crystal	case	theory	remark	result
Al(CH3)I2 on Al-terminated θ-CuAl2(001)	-	rev-vdW-DF2	this method missed its lab check	ΔE_ads (negative for stable adsorption) -1.94 eV; formation energy referenced to solid Al and gas-phase CH4, HI and H2 -3.24 eV
atomic H adsorbed on Si(100)-(2×1), with one NH2 and one H on each dimer, and every NH2 on the same side of the row	θ = 0.85 nm⁻²	RPBE-D3//r²SCAN+rVV10	not checked against measurements; a self-trapped state could be lower; the gap nearly closes, so it's sensitive to the cell and method	binding energy to the surface (negative if bound) -1.47 eV; binding energy relative to ½ H2 (negative = more stable than ½ H2) 0.82 eV
GeH4 on trimethylsilylated α-cristobalite SiO2(101) (2.4 OSiMe3 and 2.4 OH per nm²)	associative (non-dissociative) adsorption at 0.61 nm⁻²	rev-vdW-DF2//r²SCAN+rVV10	not checked against measurements; one of several forms of this termination	binding energy to the surface (negative if bound) -0.24 eV
NH3 adsorbed on the amorphous HfO2 surface carrying 6.7 OH per square nanometre	associative (non-dissociative) adsorption at 0.84 nm⁻²	RPBE-D3//r²SCAN+rVV10	not checked against measurements; one small patch, and a learned potential made the glass	binding energy to the surface (negative if bound) -0.90 eV
PF3/CoAl(110) with mixed Al/Co termination	-	optB88-vdW//rev-vdW-DF2	the same calculation in rev-vdW-DF2 missed its lab check	ΔE_ads (negative for stable adsorption) -1.90 eV; formation energy relative to HF(g), PH3(g) and H2(g) -3.44 eV
HF on the (0001) face of β-Si3N4 carrying 6.0 Si–H and 6.0 NH per square nanometre	associative (non-dissociative) adsorption at 0.67 nm⁻²	RPA+rSE@PBEsol//r²SCAN+rVV10	not checked against measurements	binding energy to the surface (negative if bound) -0.48 eV
MgCp2 adsorbed on Ru(0001), with a full layer of H in fcc hollows	associative (non-dissociative) adsorption at 0.99 nm⁻²	r²SCAN+rVV10	not checked against measurements	binding energy to the surface (negative if bound) -0.62 eV
HCOOH adsorbed on amorphous Al2O3 with 7.2 OH per nm²	coverage 0.90 per nm², intact	rev-vdW-DF2//r²SCAN+rVV10	not checked against measurements; one small patch, and a learned potential made the glass; the surface is metastable, as it has a lower form; at best metastable, as a reacted form is lower in r2SCAN+rVV10	binding energy to the surface (negative if bound) -1.15 eV
HfI4 over Mo(110) half covered by a (2×1) O adlayer in threefold hollows	associative (non-dissociative) adsorption at 0.89 nm⁻²	rev-vdW-DF2	not checked against measurements	binding energy to the surface (negative if bound) -3.45 eV
WCl5 adsorption complex on hydroxylated wz-ZnO(10-10) (3.0 terminal OH/nm², 3.0 bridging OH/nm², 3.0 H2O/nm²)	associative (non-dissociative) adsorption at 0.75 nm⁻²	ωB97M-V//r²SCAN+rVV10	not checked against measurements; a bond of the surface opens	binding energy to the surface (negative if bound) -3.26 eV
atomic N adsorbed on bare Ir(111)	coverage 0.98 per nm²	RPBE	the same calculation in r2SCAN+rVV10 missed its lab check	binding energy to the surface (negative if bound) -4.92 eV; binding energy relative to ½ N2 (negative = more stable than ½ N2) 0.14 eV
NF3 adsorption on Ge(100)-2×1 with a single Cl on each atom of every dimer	associative (non-dissociative) adsorption at 0.78 nm⁻²	rev-vdW-DF2//r²SCAN+rVV10	not checked against measurements; at best metastable, as a reacted form is lower in r2SCAN+rVV10	binding energy to the surface (negative if bound) -0.12 eV
Ta(NMe2)5 adsorbed on bare NiAl(110)	associative (non-dissociative) adsorption at 1.08 nm⁻²	rev-vdW-DF2	the same calculation in r2SCAN+rVV10 missed its lab check	binding energy to the surface (negative if bound) -0.93 eV
CO adsorbed on hydroxylated anatase TiO2(001), with 4.7 terminal OH per nm²	coverage 0.78 per nm², intact	r²SCAN+rVV10	not checked against measurements; the real surface's reconstruction is left out	binding energy to the surface (negative if bound) -0.26 eV
atomic O adsorbed on bare tetragonal SrTiO3(001), TiO2-ended	coverage 0.83 per nm²	rev-vdW-DF2//r²SCAN+rVV10	not checked against measurements; the real surface's reconstruction is left out	binding energy to the surface (negative if bound) -2.90 eV; binding energy relative to ½ O2 (negative = more stable than ½ O2) 0.18 eV
Ir(acac)3 adsorbed on Al/Ir-terminated IrAl(110)	acac: acetylacetonate	rev-vdW-DF2	this method missed its lab check	ΔE_ads (negative for stable adsorption) -1.27 eV; formation energy referenced to solid Ir and gas-phase CH4, H2O and H2 16.01 eV
Hf(NEtMe)4 adsorbed on hydroxylated bixbyite Y2O3(111), with 3.1 bridging OH per nm²	associative (non-dissociative) adsorption at 0.52 nm⁻²	r²SCAN+rVV10	not checked against measurements; at best metastable, as a reacted form is lower in r2SCAN+rVV10; a bond of the surface opens	binding energy to the surface (negative if bound) -2.23 eV
acetic acid adsorbed on fluorinated monoclinic ZrO2(-111), with 18.0 F per nm²	associative (non-dissociative) adsorption at 0.75 nm⁻²	ωB97M-V//r²SCAN+rVV10	not checked against measurements; the surface is metastable, as it has a lower form; a bond of the surface opens	binding energy to the surface (negative if bound) -1.46 eV